Simulation summary

Q: What does rev-vdW-DF2 give for cod adsorbed on Ir(100) (cod: 1,5-cyclooctadiene) (remark: this method missed its lab check)?
A: The surface binding energy of the adsorbate, Eb (negative if bound) is -2.84 eV and the formation energy referenced to gas-phase CH4 and H2 is 5.35 eV.

Task: estimate the r²SCAN+rVV10 result for the reaction Br* + H* → HBr(g) (recombinative desorption) at facing atoms of two dimer rows (Ge-Br and Sn-H) on otherwise H-passivated Ge(001)-2×1 surface (A = 2.56 nm² per surface cell) (remark: not checked against measurements; a state with two lone dangling bonds may have a lower, spin-polarized form).
Answer: reaction energy to the separated products 2.24 eV

Task: estimate the r²SCAN-D4//ωB97X-D3(BJ) result for the gas-phase dissociative ionization e⁻ + BMe3(SMe2) → BMe3⁺ + Me2S + 2 e⁻ (remark: not checked against measurements).
Answer: thermochemical threshold Eth(0 K) 9.80 eV

Q: What does HSE06-D3(BJ) on r²SCAN+rVV10 geometries give for ZrSSe/PtSe2 heterobilayer (top/bottom) in AbC/BaC stacking, upper layer S-Zr-Se bottom to top (bottom-up stacking notation, uppercase anions, strained into a commensurate 1×1 cell) (remark: not checked against measurements; sensitive to the layer spacing, which this method didn't relax)?
A: The total energy minus that of the AbC AcB-stacked structure is -15.59 meV per unit cell.

Task: estimate the HSE06 result for nitrogen substituting for oxygen near the interface of amorphous SiO2 on amorphous InGaZnO4 (at a depth of 6.5 Å in amorphous InGaZnO4 from interface 1, with 1 Ga, 1 In and 1 Zn nearest neighbors) (remark: one site in one model; includes a wider rearrangement of the stack; a lower state of another sort isn't counted; not converged with the cell's size; an unsure charge correction; this method missed its lab check).
Answer: Hubbard U of the defect level, U_eff, with q = +4 as the middle charge state 1.27 eV

Task: estimate the r²SCAN + transition-state theory result for a-In-Mg-O (In:Mg = 5:1) containing an H_i defect (145-atom cell, configuration 6) (remark: a learned potential made the glass; not checked against measurements).
Answer: ratio of proton to deuteron diffusion coefficients at 100 °C 2.2, ratio of proton to deuteron diffusion coefficients at 200 °C 1.9, ratio of proton to deuteron diffusion coefficients at 300 °C 1.8 and ratio of proton to deuteron diffusion coefficients at 400 °C 1.6

Q: What does r²SCAN on r²SCAN+rVV10 geometries give for a surface Si atom (bonded to 3 Si, and to F of the adsorbate; 5.4 Å below the adsorbate-free surface's top heavy atom) beside reacted XeF2 (split into Xe (with no bond to the surface) and 2 × F (on Si)) on chlorine-passivated Si(111) surface with one Cl per outermost Si atom (adsorbate coverage of 0.87 per nm²) (remark: other products may be lower)?
A: The initial-state Bader charge of Si (no core hole) is 0.44 e and the Bader charge of Si with the core hole (hole charge included) is -0.42 e.

Task: estimate the HSE06 on r²SCAN geometries result for an O atom (bonded to 1 In, 1 Ga and 1 Zn at 1.84 to 2.17 Å) in amorphous oxide with a metal composition of In:Ga:Zn = 2:3:1 (pristine, quenched model 6) (remark: such values missed their lab check; a learned potential made the glass).
Answer: electric quadrupole coupling constant C_Q of the O-17 nucleus 4.98 MHz

Q: What does HSE06 give for a C-on-O substitution in corundum (Al2O3) (μ_tot(q = +3) = 1 μB, μ_tot(q = +2) = 0 μB) (remark: it has rearranged away from the named sites)?
A: The configuration coordinate displacement ΔQ for the +3/+2 transition is 1.54 amu^½ Å and the maximum displacement of any atom between the q = +3 and q = +2 geometries is 0.20 Å.

Q: What does HSE06 give for substitutional S replacing the dangling-bond N of the Ga3 back-bonded site near a SiO2–polar GaN interface (interface 2 (SiO2 on N-polar GaN(000-1)), 1.1 Å into the GaN) (remark: one site in one model)?
A: The total spin magnetisation in charge state +1 is 1 μB, the nearest-neighbor distance of the S atom, to Ga, charge state +1 is 2.241 Å, the IAO charge on the sulfur atom (q = +1) is -0.01 e and the largest atomic Hirshfeld spin population, on O, charge state +1 is 0.59 μB.

Task: estimate the RPBE result for diffusion of the pair of substitutional Ti and a vacancy on Al sites along the (112)[1-10] symmetric tilt grain boundary in θ-CuAl2 (remark: not checked against measurements; the defect's lowest form includes an antisite, and might come apart; a path might leave an antisite behind; a lower path may exist).
Answer: barrier height for diffusive migration along [1-10] 1.75 eV, barrier height for diffusive migration along [11-1] 1.75 eV, migration barrier along the easiest direction, referenced to bulk 0.42 eV and migration barrier in the easiest direction minus the bulk's, plus the segregation energy -0.10 eV

Task: estimate the RPBE//r²SCAN+rVV10 result for the etch step (*GeH)(*Si)2Si(OH) + H2O(g) → (*Si)2Si(OH)2 + *GeH2 (H2O breaking the Si-Ge dimer bond) on H-terminated Si0.5Ge0.5(100)-(2×1) with one H per dimer atom (reacting Si initially bonded to O (1.66 Å), Si (2.35 Å), Si (2.36 Å) and Ge (2.47 Å), breaking the 2.47 Å bond, cell area 1.22 nm²) (remark: r2SCAN+rVV10 missed its lab check on barriers; one random arrangement of the alloy).
Answer: activation energy from the adsorbed state 1.36 eV

Task: estimate the r2SCAN result for O on P's site at the In core of the perfect 60° dislocation in InP in F-43m (Burgers vector 1/2⟨110⟩, line along ⟨110⟩, glide plane (111), core structure: glide set, with a 5/7 ring and a single period, one defect per 16.7 Å of line) (remark: not checked against measurements; includes the potential of a charged line, which depends on the cell).
Answer: ε(+1/0) − E_VBM,bulk at the core 0.52 eV and ε(0/-1) − E_VBM,bulk at the core 0.70 eV

Q: What does HSE06 give for Na/In co-substituted wurtzite ZnO with cation-site fractions of 16.7% Na and 16.7% In (cell and ions relaxed to zero stress, single Zn32Na8In8O48 SQS cell) (remark: not checked against measurements)?
A: The longitudinal sound velocity v33^D is 5.45 km/s.

Task: estimate the r2SCAN result for an In atom (neighbours O at 2.07, 2.14, 2.19 and 2.24 Å; H at 1.89 Å; nearest metal Zn at 2.99 Å; 1.89 Å from the defect) at an O vacancy holding two H (charge +2; as one H on metal and a hydroxyl; the missing O was bonded to 4 In; nearest metals In at 2.2 Å, In at 2.2 Å, In at 2.5 Å, Zn at 3.0 Å and In at 3.1 Å) in amorphous oxide with a metal composition of In:Ga:Zn = 2:1:3 (remark: such values missed their lab check, which had only other elements; a learned potential made the glass; includes a lasting rearrangement of the glass).
Answer: C_Q (e²qQ/h) of ¹¹⁵In 271 MHz and η (EFG) 0.57

Task: estimate the r²SCAN+rVV10 result for Pd_5 on the α-cristobalite SiO2(101) surface, surface F concentration 4.9 nm⁻² (lowest-energy isomer identified, without surface reaction) (remark: this method missed its lab check; includes a change of depth between the clusters).
Answer: E_3 + E_2 − EN (adsorbed clusters, N the total number of atoms) 3.42 eV